{"formula": "the 180° domain wall on (11-20) in wurtzite Al0.917La0.083N", "case": "the armchair inversion boundary, one random arrangement of 240 sites", "xc": "PBEsol on r²SCAN+rVV10 geometries", "remark": "not checked against measurements", "domain wall formation energy per unit area [mJ/m²]": 224, "average domain wall migration barrier per unit area for a one-step advance of a flat wall [mJ/m²]": 252}
{"formula": "the 180° domain wall on (11-20) in wurtzite ZnS", "case": "the armchair inversion boundary, at -2% biaxial strain across the polar axis", "xc": "r2SCAN meta-GGA", "remark": "not checked against measurements", "domain wall formation energy per unit area [mJ/m²]": 213.8, "barrier to domain-wall propagation by one step, whole wall moving together [mJ/m²]": 151.7, "polarization change across the domain wall [μC cm⁻²]": 134.4}
{"formula": "180° ferroelectric domain wall parallel to (100) in the polar orthorhombic (Pca2_1) phase of HfO2", "case": "with the tetragonal pattern reversed and the polar layers shifted by half a cell", "xc": "r2SCAN meta-GGA", "remark": "not checked against measurements", "domain wall formation energy per unit area [mJ/m²]": 876.6, "coherent domain-wall motion barrier per step, with O kept in its cation tetrahedron [mJ/m²]": 349.8, "polarization jump across the domain wall, O kept within its cation tetrahedron [μC cm⁻²]": 104.2}
{"formula": "the 180° domain wall on (21-30) in wurtzite SiC", "case": "an IDB* with a kink every 2½ cells, whose step moves those kinks, at -2% biaxial strain across the polar axis", "xc": "r2SCAN meta-GGA", "remark": "not checked against measurements", "domain wall formation energy per unit area [mJ/m²]": 574.6, "barrier to domain-wall propagation by one step, whole wall moving together [mJ/m²]": 424.6, "polarization change across the domain wall [μC cm⁻²]": 399.5}